Task: estimate the r2SCAN+rVV10 result for CuIn5Se8 (space group F-43m).
Answer: bulk/shear modulus ratio 3.12, speed of longitudinal sound waves 3.95 km s⁻¹, vt 1.87 km s⁻¹, mean acoustic wave velocity 2.11 km s⁻¹, Debye temperature 214 K and κph,min 0.50 W/(m·K)